DFT results

V5RuFe4 (space group P4/mmm) was studied in BLYP (remark: doubtful: it includes the strain energy of another functional's geometry), where its formation enthalpy equals -0.1 eV atom⁻¹. Within r²SCAN+rVV10, Co2NiGa3 (space group P4/mmm, #123) (remark: doubtful: it includes the strain energy of another functional's geometry) is found to have a formation enthalpy of -0.3 eV atom⁻¹. Sc2Ni2Zn (space group Immm, #71) was studied in LDA (remark: doubtful: it includes the strain energy of another functional's geometry), where its formation enthalpy equals -0.5 eV atom⁻¹. Al3InO6 (space group C2/m) was studied in r²SCAN+D3(BJ) (remark: doubtful: it includes the strain energy of another functional's geometry), where its formation enthalpy equals -2.8 eV atom⁻¹. Within SevenNet-l3i5 (machine-learned potential), ZrNbGa (space group P4/nmm) is found to have a formation enthalpy of -0.4 eV atom⁻¹. Within LDA, ScZnSn (space group Pnma) (remark: doubtful: it includes the strain energy of another functional's geometry) is found to have a formation enthalpy of -0.5 eV atom⁻¹. TaNb4Si3 (space group I4/mcm, #140) was studied in GGA-PBEsol, where its formation enthalpy equals -0.7 eV atom⁻¹. Within MACE-MPA-0 (machine-learned potential), Pd2AgSn (space group Fm-3m, #225) is found to have a formation enthalpy of -0.4 eV atom⁻¹.